{"formula": "intact Si–N bond near the interface between Si₃N₄ and Si(001)", "case": "1.8 Å into the amorphous Si3N4 from interface 1, total charge 0, reaction: among the atoms of Si-N + H2, a step that breaks H-H and forms Si-H, Si-H and N-H", "xc": "r2SCAN+rVV10", "remark": "one path at one site in one model; not checked against measurements", "energy of the initial state with respect to the neutral site plus free H₂ [eV]": 0.07, "energy of the reaction-path end point relative to the neutral site and H₂ at infinite separation [eV]": 1.20}
{"formula": "a regular Si-O bond near the interface of SiO2 on relaxed Si0.25Ge0.75(001)", "case": "0.4 Å into the Si0.25Ge0.75 from interface 1, total charge 0, reaction: Si-O + H2 → Si-H + H-O", "xc": "HSE", "remark": "one path at one site in one model; not checked against measurements", "energy of the initial state with respect to the neutral site plus free H₂ [eV]": 0.18, "relative energy of the transition state (zero: separated neutral site and H₂ gas molecule) [eV]": 2.33}
{"formula": "O monovacancy near the interface of Al₂O₃-capped, As-terminated In₀.₅Ga₀.₅As(001)", "case": "1.8 Å into the amorphous Al2O3 from interface 1, the upper As-terminated (001) face of In0.5Ga0.5As against Al2O3, total charge 0, reaction: the O vacancy + H2 → 2 H on its cations", "xc": "r2SCAN+rVV10", "remark": "one path at one site in one model; not checked against measurements", "energy of the initial state with respect to the neutral site plus free H₂ [eV]": 0.56, "relative energy of the transition state (zero: separated neutral site and H₂ gas molecule) [eV]": 0.69, "energy of the reaction-path end point relative to the neutral site and H₂ at infinite separation [eV]": -1.18}
{"formula": "ordinary Hf-O bond in the near-interface region of a-HfO₂ on a-SiO₂, model 2", "case": "0.9 Å into the amorphous HfO2 from interface 1, total charge 0, reaction: among the atoms of Hf-O + H2, a step that breaks Hf-O and H-H and forms Hf-O, Hf-H, Hf-O and O-H", "xc": "HSE", "remark": "one path at one site in one model; may include a change elsewhere in the stack; not checked against measurements", "energy of the initial state with respect to the neutral site plus free H₂ [eV]": 1.26}
{"formula": "V_O defect in the interface region of HfO₂ on Si(001)", "case": "2.7 Å into the amorphous HfO2 from interface 1, the upper (001) face of Si against HfO2, total charge 0, reaction: the O vacancy + H2 → 2 H on its cations", "xc": "r2SCAN+rVV10", "remark": "one path at one site in one model; the start was held apart, and is no minimum; the H2 is bound to the site; not checked against measurements", "energy of the initial state with respect to the neutral site plus free H₂ [eV]": 0.47}
{"formula": "unbroken Si–Si bond near the interface of SiO₂ with relaxed Si₀.₅Ge₀.₅(001)", "case": "0.7 Å into the Si0.5Ge0.5 from interface 2, total charge 0, reaction: Si-Si + H2 → Si-H + H-Si", "xc": "HISS", "remark": "one path at one site in one model; not checked against measurements", "energy of the initial state with respect to the neutral site plus free H₂ [eV]": 0.26, "relative energy of the transition state (zero: separated neutral site and H₂ gas molecule) [eV]": 2.53, "energy of the reaction-path end point relative to the neutral site and H₂ at infinite separation [eV]": 1.19}
{"formula": "regular silicon–nitrogen bond near the interface of nitrided SiO₂ on silicon(001)", "case": "0.0 Å into the amorphous SiO2 from interface 2, total charge 0, reaction: Si-N + H2 → Si-H + H-N", "xc": "HISS", "remark": "one path at one site in one model; not checked against measurements", "energy of the initial state with respect to the neutral site plus free H₂ [eV]": 0.54, "relative energy of the transition state (zero: separated neutral site and H₂ gas molecule) [eV]": 2.41, "energy of the reaction-path end point relative to the neutral site and H₂ at infinite separation [eV]": 0.97}
{"formula": "oxygen vacancy near the a-Y₂O₃/a-SiO₂ interface", "case": "0.7 Å into the amorphous Y2O3 from interface 1, total charge 0, reaction: the O vacancy + H2 → 2 H on its cations", "xc": "HSE", "remark": "one path at one site in one model; the H2 is bound to the site; not checked against measurements", "energy of the initial state with respect to the neutral site plus free H₂ [eV]": 0.90, "relative energy of the transition state (zero: separated neutral site and H₂ gas molecule) [eV]": 0.97, "energy of the reaction-path end point relative to the neutral site and H₂ at infinite separation [eV]": -0.37}
{"formula": "a regular Sn-O bond near the interface of amorphous SiO2 on rutile SnO2(101)", "case": "0.8 Å into the rutile SnO2 from interface 1, total charge 0, reaction: Sn-O + H2 → Sn-H + H-O", "xc": "r²SCAN", "remark": "one path at one site in one model; the bonds that change differ from those named; not checked against measurements", "energy of the initial state with respect to the neutral site plus free H₂ [eV]": 1.91, "relative energy of the transition state (zero: separated neutral site and H₂ gas molecule) [eV]": 2.59, "energy of the reaction-path end point relative to the neutral site and H₂ at infinite separation [eV]": 1.04}